DFT results

Crystal  Symmetry  Case  Theory  Ionization potential (IP) [eV]
In2NAs (11-20) surface  P3m1  3.9 Å slab  PBEsol  5.16
PbCl2-type ThS2 (001) surface  -  12.8 Å slab  PBEsol  5.16
InAl2N2As  P3m1  (11-20) surface, 3.5 Å film  PBEsol  5.59
Ge2SeS  -  sheet  LDA  4.53
GeTe  -  film, in (11-20) orientation,, thickness ≈ 13 Å, Cd substituted for the outermost Ge  rev-vdW-DF2  4.90
W2S3Se  Cm  2D sheet, 1-layer slab  rev-vdW-DF2  5.52
GeSi5 (100) surface  I-4m2  hydrogen-terminated film, 7.8 Å thick  PBE  4.72
GaIn2As3 (11-20) surface  P3m1  10.7 Å slab  HSEsol  5.36
In4NP2As (11-20) surface  R3m  8.2 Å slab  LDA  5.27
ZnMgSSe (11-20) surface  P3m1  6.0 Å slab  r²SCAN  6.33
Hg2SeTe  R3m  (11-20) surface, 4.6 Å film  r²SCAN  5.38
TaCrO4 (100) surface  Pmn21  9.1 Å slab  HSE06  6.65